We ran DFT-r2SCAN on wz-AlN with a cation-site Sc concentration of 41.7% (zero stress, one Al28Sc20N48 special quasirandom structure (SQS), single-domain) (remark: uncertain, as one strain is very soft; functionals disagree widely) and found that its piezoelectric modulus d33 is 33.6 pm/V. We ran r2SCAN+rVV10 on wurtzite AlN with Mg on 25% of the cation sites and Ti on 25% of the cation sites (stress-free, one quasi-random Al24Mg12Ti12N48 cell, single domain) (remark: this method missed its lab check) and found that its piezoelectric modulus d33 is 17.4 pm/V, its piezoelectric modulus d31 is -6.2 pm/V, its piezoelectric modulus d15 is -2.0 pm/V and its piezoelectric strain coefficient d33,f of a laterally clamped film, along c is 9.96 pm/V. We ran DFT-r2SCAN on wz-Al0.75Sc0.25N with a cation-site Ga concentration of 25% (zero stress, one Al24Sc12Ga12N48 special quasirandom structure (SQS), single-domain) (remark: the same calculation in r2SCAN+rVV10 missed its lab check) and found that its piezoelectric modulus d33 is 10.9 pm/V, its piezoelectric modulus d31 is -4.2 pm/V, its piezoelectric modulus d15 is -2.8 pm/V and its piezoelectric strain coefficient d33,f of a laterally clamped film, along c is 6.95 pm/V. We ran DFT-HSE06 on Y-substituted wurtzite AlN (25% of all cation sites) with substitution limited to every second c-plane cation layer (no external stress, supercell composition Al36Y12N48, one polar domain) (remark: the same calculation in r2SCAN+rVV10 missed its lab check) and found that its piezoelectric modulus d33 is 8.7 pm/V, its piezoelectric modulus d31 is -3.8 pm/V, its piezoelectric modulus d15 is -7.0 pm/V and its piezoelectric strain coefficient d33,f of a laterally clamped film, along c is 5.41 pm/V. When HfO2 in the polar orthorhombic Pca2_1 structure with Y replacing 6.25% and Ti replacing 3.12% of the cations, charge-balanced by vacancies on 1.56% of the O sites (fully relaxed, one Hf29Y2TiO63 special quasirandom structure (SQS), single-domain, x_1 along the long axis and x_3 along P, with P referenced to fluorite) is calculated with DFT (LDA) (remark: not checked against measurements), the piezoelectric modulus d33 is -2.2 pm/V, the piezoelectric modulus d31 is -1.1 pm/V, the piezoelectric modulus d32 is -1.8 pm/V, the piezoelectric modulus d15 is -0.8 pm/V, the piezoelectric modulus d24 is 8.8 pm/V and the piezoelectric strain coefficient d33,f of a laterally clamped film, along c is -3.15 pm/V. When polar orthorhombic (Pca21) HfO2 with Eu on 6.25% of the cation sites and compensating vacancies on 1.56% of the O sites (stress-free, one quasi-random Hf30Eu2O63 cell, single domain, axis 1 the long one and 3 along the polarization as counted from fluorite) is calculated with DFT-r2SCAN (remark: not checked against measurements), the piezoelectric modulus d33 is -1.8 pm/V, the piezoelectric modulus d31 is -3.5 pm/V, the piezoelectric modulus d32 is -2.0 pm/V, the piezoelectric modulus d15 is -3.6 pm/V, the piezoelectric modulus d24 is 6.5 pm/V and the piezoelectric strain coefficient d33,f of a laterally clamped film, along c is -3.44 pm/V. We ran r2SCAN+rVV10 on wurtzite Al0.67Sc0.33N doped with Ti (18.8% of cation sites), charge-compensated by cation vacancies (6.25% of cation sites) (zero stress, one Al20Sc16Ti9N48 special quasirandom structure (SQS), single-domain) (remark: this method missed its lab check) and found that its piezoelectric modulus d33 is 219.1 pm/V, its piezoelectric modulus d31 is -71.6 pm/V, its piezoelectric modulus d15 is -0.2 pm/V and its piezoelectric strain coefficient d33,f of a laterally clamped film, along c is 52.51 pm/V. When vacancy-compensated Pr-doped Pca2₁ HfO2, Pr on 6.25% of cation sites and vacancies on 1.56% of O sites (fully relaxed, one Hf30Pr2O63 special quasirandom structure (SQS), single-domain, x_1 along the long axis and x_3 along P, with P referenced to fluorite) is calculated with DFT-PBEsol (remark: not checked against measurements), the piezoelectric modulus d33 is -2.5 pm/V, the piezoelectric modulus d31 is -2.6 pm/V, the piezoelectric modulus d32 is -2.2 pm/V, the piezoelectric modulus d15 is -3.2 pm/V, the piezoelectric modulus d24 is 7.5 pm/V and the piezoelectric strain coefficient d33,f of a laterally clamped film, along c is -4.01 pm/V.